We ran HSE06 hybrid DFT on missing O atom with 2 F atoms added, near the boundary of amorphous SiO2 on amorphous InGaZnO4 (distance from interface 1 into the amorphous SiO2: 5.6 Å) (remark: one site in one model) and found that its net spin moment, q = +1 is 1 Bohr magnetons and its largest atomic Hirshfeld spin population, on O, charge state +1 is 0.83 Bohr magnetons.
When an interstitial C atom close to the interface between SiO2 and 4H-SiC(11-20) (interface 1, 4.7 Å inside the a-SiO2, the +2 charge state binding to 2 O and 1 Si, the -2 state to 1 O and 2 Si) is calculated with HSE06 hybrid DFT (remark: one site in one model), the net spin moment, q = 0 is 0.00 Bohr magnetons, the length of the shortest bond formed by the C atom, with O, charge state 0 is 1.22 Å and the atomic charge of C in the intrinsic atomic orbital basis, charge state 0 is -0.22 e.